| Formula | Symmetry | Method | Tc within anisotropic Migdal-Eliashberg theory at the r2SCAN level [K] | experiment |
|---|---|---|---|---|
| BaOs2P2 | I4/mmm | anisotropic Eliashberg theory in r2SCAN | 0.0 | - |
| tetragonal Th$_{2}$Ag | #140 | anisotropic Eliashberg theory in r2SCAN | 3.9 | superconducting temperature = 2.26 K |
| TiCu2Zn | Fm-3m | anisotropic Eliashberg theory in r2SCAN | 0.0 | - |
| cubic MgTiRhIr | #216 | anisotropic Eliashberg theory in r2SCAN | 0.0 | - |
| cubic Sc$_{2}$BeZn | #225 | anisotropic Eliashberg theory in r2SCAN | 0.3 | - |
| cubic AuTlPb | #216 | anisotropic Eliashberg theory in r2SCAN | 2.3 | - |
| hexagonal Mo$_{4}$ReP$_{5}$ | #187 | anisotropic Eliashberg theory in r2SCAN | 1.2 | - |
| cubic Nb$_{6}$AlTe | #210 | anisotropic Eliashberg theory in r2SCAN | 12.4 | - |
| cubic Zr$_{4}$Ni$_{4}$TlPb$_{3}$ | #215 | anisotropic Eliashberg theory in r2SCAN | 0.0 | - |
| Tl7Se8 | Fm-3m | anisotropic Eliashberg theory in r2SCAN | 4.8 | - |
| hexagonal ThIrSi | #194 | anisotropic Eliashberg theory in r2SCAN | 13.6 | ThIrSi (tetragonal, I41md): superconducting temperature = 6.5 K |
| AuCu3-type ThSn3 | Pm-3m | anisotropic Eliashberg theory in r2SCAN | 3.1 | superconducting temperature = 3.33 K (L1_2) |
| monoclinic ErNb$_{4}$C$_{5}$ | #12 | anisotropic Eliashberg theory in r2SCAN | 15.3 | - |
| tetragonal Na$_{2}$PtH$_{5}$ | #123 | anisotropic Eliashberg theory in r2SCAN | 4.2 | - |
| tetragonal CaPdSi$_{3}$ | #107 | anisotropic Eliashberg theory in r2SCAN | 3.8 | - |
| cubic niobium stannide | - | anisotropic Eliashberg theory in r2SCAN | 22.9 | superconducting temperature = 18 K (A15, approximate) |